[DFT (r2SCAN)] TaPd6Ag3 (space group P21/m): volume = 15.9 Å³/atom
[r²SCAN+U] magnesium manganese oxide (Mg2MnO3) (space group Immm): nearest neighbours (Mg–O) = 2.08 Å, nearest neighbours (Mn–O) = 2.15 Å
[DFT (r2SCAN)] Co2RhPt (space group P4/mmm): states at Fermi level with spin-orbit coupling = 0.81 per eV per atom, cohesive energy with spin-orbit coupling = 4.98 eV/atom
[DFT (r2SCAN)] yttrium ruthenium platinum silicide (YRuPtSi2) (space group I-4m2): interband ε2 (0.5 eV) = 29, interband ε2 (0.75 eV) = 30, interband ε2 (1 eV) = 30, interband ε2 (1.25 eV) = 22, interband ε2 (1.5 eV) = 20, interband ε2 (2 eV) = 20
[DFT (r2SCAN)] BaRhAl4Si2 (space group P4/mmm): unscreened plasma energy of free electrons = 3.53 eV, least unscreened plasma energy over polarisations = 3.12 eV, lowest plasmon = 14.65 eV, sunlight absorbed by an opaque piece = 46 %, daylight through a 10 nm film = 22 %, width of hyperbolic range = 0.00 eV
[DFT (r2SCAN)] Mn-Pd-Cu compound Mn3Pd12Cu (space group P4/mmm): largest spin moment within a sphere = 4.19 μB
[r²SCAN+rVV10] Rb2HfBr4Cl2 (space group C2/m): nearest neighbours (Hf–Cl) = 2.44 Å, nearest neighbours (Hf–Br) = 2.62 Å, nearest neighbours (Rb–Cl) = 3.40 Å
[DFT (r2SCAN)] Y-Ag-In compound YAg6In6 (space group Immm): width of hyperbolic range = 0.00 eV, mean interband ε2 from 800 to 2500 nm = 45
[DFT (r2SCAN)] Sc-Ru-Zn compound Sc3RuZn2 (space group Cmmm): mean Bader basin volume (Sc) = 11.4 Å³, mean Bader basin volume (Ru) = 26.6 Å³, mean Bader basin volume (Zn) = 22.8 Å³
[DFT (r2SCAN)] La2Ir2Ge2C (space group C2/m): states at the Fermi level per eV per atom of its element (La 5d) = 0.79, states at the Fermi level per eV per atom of its element (La 4f) = 0.14, states at the Fermi level per eV per atom of its element (Ir 5d) = 0.53, states at the Fermi level per eV per atom of its element (Ge 4s) = 0.033, states at the Fermi level per eV per atom of its element (Ge 4p) = 0.32, states at the Fermi level per eV per atom of its element (C 2p) = 0.24
[r²SCAN+rVV10] Ca5Po4Se (space group Immm): formation energy = -1.75 eV/atom
[DFT (r2SCAN)] copper niobium telluride (CuNb2Te4) (space group Pm): plasma frequency = 2.13 eV, rms Fermi velocity = 3.11 ×10⁵ m/s, resistivity times mean free path = 37.0 ×10⁻¹⁶ Ω m², lowest plasma frequency = 1.24 eV, highest plasma frequency = 2.98 eV, resistivity times mean free path along best axis = 20.9 ×10⁻¹⁶ Ω m²
[DFT (r2SCAN)] barium palladium tin arsenide (BaPd4SnAs2) (space group P4/mmm): volume = 20.5 Å³/atom
[DFT (r2SCAN)] Sr-Mg-In compound SrMg3In4 (space group P4/mmm): mean Bader charge (Sr) = 1.23 e, mean Bader charge (Mg) = 1.35 e, mean Bader charge (In) = -1.32 e
[DFT (r2SCAN)] Nb6CP2 (space group P21/c): mean Bader charge (Nb) = 0.88 e, mean Bader charge (C) = -1.80 e, mean Bader charge (P) = -1.74 e
[DFT (r2SCAN)] Ni6Sb2P (space group P-62m): reflectance (450 nm) = 53 %, reflectance (550 nm) = 59 %, reflectance (633 nm) = 59 %, reflectance (650 nm) = 59 %
[hybrid DFT (HSE06)] SrOs2P2 (space group I4/mmm): computed band gap with spin-orbit coupling = 0.00 eV
[DFT (r2SCAN)] stannite-type SnZnCu2Se4: interband ε2 (0.5 eV) = 3.8, interband ε2 (0.75 eV) = 3.8, interband ε2 (1 eV) = 4.9, interband ε2 (1.25 eV) = 7.1, interband ε2 (1.5 eV) = 6.4, interband ε2 (2 eV) = 3.7
[DFT (r2SCAN)] Sn2ZnPt2RhY3 (space group Amm2): mean Bader charge (Y) = 1.74 e, mean Bader charge (Rh) = -1.23 e, mean Bader charge (Pt) = -1.85 e, mean Bader charge (Zn) = -0.13 e, mean Bader charge (Sn) = -0.07 e
[DFT (r2SCAN)] Ca-Pd-Sn compound CaPd2Sn (space group Pmmn): bulk modulus = 50 GPa
[DFT (r2SCAN)] La-Mg-Ag-Zn compound LaMgAgZn (space group F-43m): volume = 22.8 Å³/atom
[DFT (r2SCAN)] zirconium niobium carbide (Zr4NbC4) (space group I4/m): mean Bader basin volume (Zr) = 12.9 Å³, mean Bader basin volume (Nb) = 18.1 Å³, mean Bader basin volume (C) = 14.3 Å³
[r²SCAN with spin–orbit coupling] KSO3Cl (space group P-3m1): valence spin splitting = 0.00 meV, valence spin splitting coefficient α = 0.00 eV Å, conduction spin splitting = 0.00 meV, conduction spin splitting coefficient α = 0.00 eV Å
[r²SCAN+rVV10 shifted to the HSE06 gap] C9H6BrNO (space group P21/c): refractive index at 589 nm (along b) = 1.59, refractive index at 589 nm (at 16° from c) = 1.89, refractive index at 589 nm (at 22° from a) = 2.33
[DFT (r2SCAN)] VNaTeO6 (space group P-31c): formation energy = -1.77 eV/atom
[r²SCAN+rVV10] potassium protactinium bromide (K3PaBr6) (space group P21/c): distance to the next valence band of its spin = 0.00 eV
[DFT (r2SCAN)] B2 ErZn (space group Pm-3m): elastic constant (C11) = 104 GPa, elastic constant (C12) = 53.9 GPa, elastic constant (C44) = 53.2 GPa
[DFT (r2SCAN)] Pd-Pt-Bi compound Pd2Pt5Bi (space group Pbam): interband ε2 (0.5 eV) = 141, interband ε2 (0.75 eV) = 89, interband ε2 (1 eV) = 59, interband ε2 (1.25 eV) = 45, interband ε2 (1.5 eV) = 38, interband ε2 (2 eV) = 24
[DFT (r2SCAN)] Zr-Ni-Al compound ZrNi6Al6 (space group Immm): volume = 13.0 Å³/atom
[hybrid DFT (HSE06)] Mo6Fe6LaSr11O36 (space group P1): computed band gap = 0.75 eV
[r²SCAN+rVV10] C24H30O18P6Tb2 (space group P-1): elastic constant (C24) = -1.5 GPa, elastic constant (C25) = 2.5 GPa, elastic constant (C26) = 3.8 GPa, elastic constant (C34) = -12.5 GPa, elastic constant (C35) = -6.8 GPa, elastic constant (C36) = -0.8 GPa
[DFT (r2SCAN)] Zn-In-Sn compound ZnIn2Sn (space group P4/mmm): permittivity at 633 nm (ε1) = -42, permittivity at 633 nm (ε2) = 24